Compound & Space group & Method & Remark & Highest zone-center phonon [cm-1] \\
\hline
PtCuGaMg & F$\bar{4}$3m & MACE-MPA-0 (machine-learned potential) & without LO-TO splitting & 273 \\
half-Heusler VCoGe & - & WC & without LO-TO splitting & 294 \\